{"compound": "trigonal CaZn₇O₈", "space_group": "P3m1", "method": "r2SCAN", "magnetization M [μB/atom]": 0.0}
{"compound": "tetragonal La₅SbTe₄", "space_group": "I4/mmm", "method": "Meep, on r2SCAN+rVV10", "wire-grid extinction ratio (ER) at λ = 365 nm [dB]": 13.2, "wire-grid transmittance T at λ = 365 nm [%]": 74}
{"compound": "wolframite-type InTaO₄", "system": "temperature: 300", "method": "HSE06", "lattice thermal conductivity along the most conductive direction at 300 K from the Boltzmann transport equation with HSE06 [W/m-K]": 15.37, "direction-averaged LTC in the isotopically pure limit at 300 K (phonon BTE at the HSE06 level) [W/m-K]": 12.17, "fraction of the scattering of heat-carrying phonons arising from four-phonon (4ph) processes in an HSE06 Boltzmann transport calculation at 300 K [%]": 3.7, "HSE06 BTE mean free path Λ50 at 50% thermal conductivity accumulation at 300 K [nm]": 46.8, "lattice thermal conductivity κa at 300 K (Boltzmann transport, HSE06 hybrid functional) [W/m-K]": 12.07, "HSE06 phonon thermal conductivity in the b direction at 300 K from Boltzmann transport theory [W/m-K]": 9.06}
{"compound": "triclinic Cs₂Fe₂ZrMo₆O₂₄", "space_group": "P1̄", "method": "r2SCAN+U", "shear modulus [GPa]": 18, "Young modulus [GPa]": 45}
{"compound": "hexagonal YGaO₃", "space_group": "P6₃cm", "method": "r2SCAN", "magnetization M [μB/atom]": 0.0}
{"compound": "rhombohedral Ca₃SnN₃", "space_group": "R3̄", "method": "r2SCAN", "average volume per atom [A^3/atom]": 18}
{"compound": "Ga2TeS2", "space_group": "I41md", "method": "r2SCAN's bands fitted to HSE06's (with spin-orbit coupling)", "SOC-included HSE06 gap of the input bands [eV]": 2.87}
{"compound": "trigonal Gd₃As₂Te", "space_group": "P3̄m1", "method": "r2SCAN", "average volume per atom [A^3/atom]": 27}
{"compound": "orthorhombic LiCaP", "space_group": "Pnma", "system": "temperature: 300", "method": "self-consistent phonons (a learned potential corrected by r2SCAN, on DFT's structure as the potential relaxed it when warm)", "SCPH lowest static phonon frequency of the superlattice at 300 K with an interatomic potential corrected to the r2SCAN level [cm⁻¹]": 76, "SCPH static frequency of the lowest cell-doubling phonon at 300 K with an r2SCAN-corrected MLIP [cm⁻¹]": 76, "static SCPH frequency of the lowest zone-center optical mode at 300 K using an r2SCAN-corrected MLIP [cm⁻¹]": 113, "vibrational anharmonicity σ at 300 K calculated by SCPH with an r2SCAN-corrected machine-learning force field": 0.206, "volume at 300 K from SCPH with an r2SCAN-corrected machine-learned potential [A^3/atom]": 19.35, "vibrational free energy F_vib at T = 300 K (SCPH, r²SCAN-corrected ML potential) [meV per atom]": 12.4}
{"compound": "tetragonal Ni₇GaAs₂", "space_group": "I4/mmm", "method": "r2SCAN", "formation energy from the elements [eV atom⁻¹]": -0.3}
{"compound": "trigonal CuNb₂CS₂", "space_group": "P3m1", "method": "r2SCAN", "formation energy from the elements [eV atom⁻¹]": -0.9}
{"compound": "tetragonal Y₂MgSi₂", "space_group": "P4/mbm", "method": "r2SCAN", "shear modulus [GPa]": 65, "Young modulus [GPa]": 154}
{"compound": "orthorhombic Sc₂TiO₅", "space_group": "Cmcm", "method": "r2SCAN", "shear modulus [GPa]": 70, "Young modulus [GPa]": 185}
{"compound": "cubic Fe₉Co₇", "space_group": "Pm3̄m", "method": "r2SCAN, for the best-conducting or the mean polarisation", "remark": "above a zero of ε1 at 2.15 eV that is too damped to count", "lowest plasmon resonance energy (max-conductivity or avg. polarization) [eV]": 8.92}
{"compound": "cubic ZnIn₅S₈", "space_group": "F4̄3m", "method": "PBEsol", "shear modulus [GPa]": 18, "Young modulus [GPa]": 49}
{"compound": "monoclinic Cd₂Ge₂As₃P", "space_group": "C2", "system": "temperature: 300, mass of: As, mass: 31.0", "method": "Boltzmann equation in r2SCAN+rVV10, with As's mass set to 31", "Tr(κph)/3 at T = 300 K from the phonon Boltzmann equation at the r2SCAN level, with one atomic species assigned a different mass [W/m-K]": 9.08, "r2SCAN Boltzmann-transport lattice thermal conductivity κl along the best-conducting direction at 300 K after mass substitution on one element [W/m-K]": 9.35, "lattice thermal conductivity along the least conductive direction at 300 K (BTE, r2SCAN, one element's atomic mass modified) [W/m-K]": 8.54, "κL,max/κL,min at 300 K (r²SCAN, BTE, mass of one element modified)": 1.09, "isotopically pure average lattice thermal conductivity at 300 K (r2SCAN, BTE, one element's mass changed) [W/m-K]": 9.38, "r²SCAN BTE mode-averaged phonon linewidth normalized by frequency at 300 K with mass substitution on one element [%]": 0.70}
{"compound": "hexagonal PrNiZn", "space_group": "P6̄2m", "method": "r2SCAN", "shear modulus [GPa]": 29, "Young modulus [GPa]": 77}
{"compound": "monoclinic MgWO₄", "method": "Boltzmann equation in r2SCAN+U", "relative contribution of phonon coherences to the lattice thermal conductivity at 300 K (BTE, r2SCAN+U) [%]": 4.00, "κ_lat anisotropy ratio (max/min) at 300 K from BTE calculations using r2SCAN with a Hubbard U correction": 1.90, "r2SCAN+U BTE phonon thermal conductivity κph in the direction of poorest heat conduction at 300 K [W/m-K]": 5.56, "mean relative phonon linewidth at 300 K (BTE, r2SCAN+U) [%]": 1.60, "average lattice thermal conductivity at 300 K (r2SCAN+U) [W/m-K]": 7.70}
{"compound": "tetragonal ordered Mg₀.₅Hg₀.₅Te", "space_group": "I4̄2d", "method": "HSE06", "calculated smallest direct gap [eV]": 1.56, "calculated SOC-corrected band gap [eV]": 1.27}
{"compound": "orthorhombic CaLaAlO₄", "space_group": "Cmcm", "method": "r2SCAN", "mass per unit volume [g/cm^3]": 5.30, "energy above the convex hull of competing phases [meV per atom]": 35, "cohesive energy (E_coh) [eV atom⁻¹]": 6.46}
{"compound": "Hf3GeO8", "space_group": "I-42m", "system": "(001) surface", "method": "r2SCAN", "surface formation energy [J m-2]": 1.4}
{"compound": "La2SeS2", "space_group": "P-3m1", "method": "HSEsol", "calculated smallest direct gap [eV]": 3.02, "mass per unit volume [g/cm^3]": 5.14, "energy above the convex hull of competing phases [meV per atom]": 31}
{"compound": "MgHgZn2S4", "space_group": "I-42m", "method": "a fit to the RPA's screening (on r2SCAN's bands)", "inverse screening length [Å⁻¹]": 1.24}
{"compound": "AuCu3-type YIn₃", "space_group": "Pm3̄m", "method": "r2SCAN", "ρ(300 K) for 8 nm × 8 nm wire (r2SCAN, SOC-corrected where applicable) [micro-ohm cm]": 28.4, "Drude scattering time τ at 300 K [fs]": 8.5, "phonon-limited resistivity at 77 K from the Ziman formula (r2SCAN, including any spin-orbit correction) [micro-ohm cm]": 2.66, "Drude plasma frequency calculated with r2SCAN [eV]": 6.56, "r2SCAN phonon-limited temperature coefficient of resistivity α at 300 K with any correction for spin-orbit coupling [% per K]": 0.347, "r2SCAN electrical resistivity anisotropy ratio (max/min, including any SOC correction)": 1.00}
{"compound": "CsSrLaF6", "space_group": "I4mm", "method": "PBE0", "magnetization M [μB/atom]": 0.0}
{"compound": "tetragonal CuBe₂GaSe₄", "space_group": "I4̄", "method": "r2SCAN+rVV10", "formation energy from the elements [eV atom⁻¹]": -0.7}
{"compound": "half-Heusler GdNiSb", "method": "r2SCAN", "mass per unit volume [g/cm^3]": 8.66, "energy above the convex hull of competing phases [meV per atom]": -41, "cohesive energy (E_coh) [eV atom⁻¹]": 4.67}
{"compound": "trigonal Tb₃P₂Se", "space_group": "P3̄m1", "method": "r2SCAN", "formation energy from the elements [eV atom⁻¹]": -2.0}
{"compound": "orthorhombic RbAs", "space_group": "P2₁2₁2₁", "method": "r2SCAN", "formation energy from the elements [eV atom⁻¹]": -0.6}
{"compound": "hexagonal DyCo₄B", "space_group": "P6/mmm", "method": "r2SCAN", "bulk modulus [GPa]": 169}
{"compound": "orthorhombic Ag₂SnTe₂Se", "space_group": "Cmc2₁", "system": "gap: G0W0, wavelength: 248, thickness: 500", "method": "r2SCAN with independent particles and G0W0's gap", "spread in the absorption edge across light polarizations [eV]": 0.22, "α(248 nm) [per μm]": 79.66, "photovoltaic efficiency limit for an absorber thickness of 500 nm [%]": 7.9, "high-frequency dielectric constant ε∞ in the independent-particle approximation": 12.20}
{"compound": "cubic BaSnO3", "space_group": "Pm-3m", "method": "r2SCAN, under hydrostatic pressure", "B (hydrostatic compression) [GPa]": 159}